Ta2C [Pnma], on the lattice of Mo2C by r2SCAN meta-GGA -> optical reflectance for 589 nm light 51.14 %, index of refraction at 589 nm 3.795, optical constant k at λ = 589 nm 2.841, index of refraction at 193 nm 2.288, optical constant k at λ = 193 nm 2.243
F2Mg3Sn [Cmcm], 1 GPa by r2SCAN meta-GGA -> optical reflectance for 589 nm light 57.75 %, index of refraction at 589 nm 5.547, optical constant k at λ = 589 nm 3.106, index of refraction at 193 nm 0.599, optical constant k at λ = 193 nm 1.712
chalcopyrite AgInSe2, uniaxial ε_[001] = +2.4%, ε_⊥ = 0 by DFT (PBEsol) -> optical reflectance for 589 nm light 31.47 %, index of refraction at 589 nm 2.922, optical constant k at λ = 589 nm 1.293, index of refraction at 193 nm 1.664, optical constant k at λ = 193 nm 1.863 [lab value: unstrained AgInSe2 (chalcopyrite, I-42d): refractive index 2.62 (at 10600 nm)]
MoGeO2 [P3m1], on the lattice of MoSnO2 by r2SCAN+rVV10 -> optical reflectance for 589 nm light 74.43 %, index of refraction at 589 nm 1.211, optical constant k at λ = 589 nm 3.748, index of refraction at 193 nm 1.861, optical constant k at λ = 193 nm 1.172
Hg2Be2S3Te [P4mm] by r2SCAN meta-GGA -> optical reflectance for 589 nm light 35.22 %, index of refraction at 589 nm 1.756, optical constant k at λ = 589 nm 1.802, index of refraction at 193 nm 1.994, optical constant k at λ = 193 nm 2.155
Hf2Mn2Zn [Immm] by DFT (PBEsol) -> optical reflectance for 589 nm light 57.32 %, index of refraction at 589 nm 2.815, optical constant k at λ = 589 nm 3.439, index of refraction at 193 nm 1.232, optical constant k at λ = 193 nm 2.047
Al3Co3Ni2Ti2 [P4mm], 8 GPa by r2SCAN meta-GGA (remark: doubtful: the cells may be in different spin or electronic states, so their differences needn't come from the stated change) -> optical reflectance for 589 nm light 44.17 %, index of refraction at 589 nm 3.178, optical constant k at λ = 589 nm 2.305, index of refraction at 193 nm 1.689, optical constant k at λ = 193 nm 2.191
C3Ta2VW [Cm] by DFT (PBEsol) -> optical reflectance for 589 nm light 53.23 %, index of refraction at 589 nm 3.685, index of refraction at 193 nm 2.104